Simulation summary

Task: estimate the GGA-PBEsol result for Co substituting for Fe (site 3 of 6) in MnFe6PtNi8 (I4mm) (8.33% Co).
Answer: lattice parameter along the a axis 3.531 Å, length of lattice vector c 28.47 Å, average distance from the dopant site to its 12 nearest neighbors 2.479 Å and relative change in volume per atom -0.303 %

Task: estimate the GGA-PBEsol result for an antimony-on-tin substitution (next to 2 Ge and 2 Sn) in ordered Sn₀.₃₇₅Si₀.₁₂₅Ge₀.₅ (Pmm2) (on 1 of 12 sublattice sites).
Answer: lattice parameter along the a axis 4.220 Å, lattice parameter b 4.247 Å, length of lattice vector c 11.98 Å, average distance from the dopant site to its 4 nearest neighbors 2.746 Å and relative change in volume per atom 0.569 %

Q: What does r²SCAN give for a hydrogen-on-oxygen substitution in delafossite LaCuO₂ (on 1 of 16 sublattice sites)?
A: The lattice parameter along the a axis is 3.888 Å, the length of lattice vector c is 16.52 Å, the average distance from the dopant site to its nearest neighbor is 1.497 Å and the relative change in volume per atom is -0.348 %.

Q: What does r²SCAN give for an antimony-on-tin substitution in Ti₂Sn (P6₃/mmc) (doped with 25% antimony)?
A: The lattice parameter along the a axis is 4.733 Å, the length of lattice vector c is 5.604 Å, the average distance from the dopant site to its 11 nearest neighbors is 2.923 Å and the relative change in volume per atom is -0.143 %.

Q: What does r²SCAN give for a selenium-on-phosphorus substitution in In₅P₂AsSb₂ (Cm) (on 1 of 6 sublattice sites)?
A: The lattice parameter along the a axis is 7.593 Å, the lattice parameter b is 22.10 Å, the length of lattice vector c is 4.432 Å, the average distance from the dopant site to its 4 nearest neighbors is 2.772 Å and the relative change in volume per atom is 1.921 %.

Task: estimate the GGA-PBEsol result for NdO2 (C2/m).
Answer: lattice parameter along the a axis 6.608 Å, lattice parameter b 3.982 Å, length of lattice vector c 6.394 Å, ρ_calc 7.030 g/cm^3, average nearest-neighbour interatomic distance 2.037 Å and ∠(a, c) of the conventional cell 98.24 deg

Q: What does GGA-PBEsol give for ZrW2Mo3N6 (P312)?
A: The lattice parameter along the a axis is 4.969 Å, the length of lattice vector c is 5.719 Å, the ρ_calc is 11.28 g/cm^3, the average nearest-neighbour interatomic distance is 2.164 Å and the avg. distance from Mo to its 6 NNs is 2.192 Å.

Q: What does r²SCAN give for an aluminum-on-silicon substitution in cesium hexafluorosilicate (Fm3̄m) (on 1 of 4 sublattice sites)?
A: The lattice parameter along the a axis is 8.905 Å, the average distance from the dopant site to its 6 nearest neighbors is 1.798 Å and the relative change in volume per atom is 0.680 %.

Q: What does r²SCAN give for IrRh₄ (R3̄m)?
A: The lattice parameter along the a axis is 2.693 Å and the length of lattice vector c is 32.99 Å.

Task: estimate the r²SCAN result for a lead-on-silicon substitution in diiron silicide (P3̄m1) (on 1 of 12 sublattice sites) (remark: doubtful).
Answer: lattice parameter along the a axis 3.992 Å, length of lattice vector c 4.970 Å, average distance from the dopant site to its 8 nearest neighbors 2.625 Å and relative change in volume per atom 7.751 %

Q: What does GGA-PBEsol give for a cobalt-on-palladium substitution (12-fold site) in Pd₂Ni (C2/m) (on 1 of 24 sublattice sites)?
A: The lattice parameter along the a axis is 10.17 Å, the lattice parameter b is 2.701 Å, the length of lattice vector c is 6.031 Å, the average distance from the dopant site to its 12 nearest neighbors is 2.646 Å and the relative change in volume per atom is -0.738 %.

Q: What does r²SCAN give for CuPt-ordered InP₀.₅As₀.₅?
A: The lattice parameter along the a axis is 4.246 Å and the length of lattice vector c is 20.82 Å.

Task: estimate the r²SCAN result for a selenium-on-iodine substitution (6-fold site) in AgHgSI (Pmma) (on 1 of 8 sublattice sites).
Answer: lattice parameter along the a axis 9.921 Å, lattice parameter b 4.651 Å, length of lattice vector c 10.17 Å, average distance from the dopant site to its 6 nearest neighbors 3.080 Å and relative change in volume per atom -1.853 %

Q: What does r²SCAN give for a selenium-on-tellurium substitution (site 3 of 3) in Ag₂SnTe₃ (Cc) (on 1 of 18 sublattice sites)?
A: The lattice parameter along the a axis is 7.806 Å, the lattice parameter b is 13.72 Å, the length of lattice vector c is 7.851 Å, the average distance from the dopant site to its 4 nearest neighbors is 2.632 Å and the relative change in volume per atom is -1.034 %.

Q: What does HSE06 give for an yttrium-on-lutetium substitution (site 3 of 4) in Sr₃Lu₄O₉ (R3) (on 1 of 8 sublattice sites)?
A: The lattice parameter along the a axis is 5.878 Å, the length of lattice vector c is 24.83 Å, the average distance from the dopant site to its 6 nearest neighbors is 2.313 Å and the relative change in volume per atom is 0.462 %.

Task: estimate the r²SCAN result for a tungsten-on-cobalt substitution in PdCoO₂ delafossite (doped with 14.3% tungsten).
Answer: lattice parameter along the a axis 2.852 Å, length of lattice vector c 18.14 Å, average distance from the dopant site to its 6 nearest neighbors 1.968 Å and relative change in volume per atom 4.074 %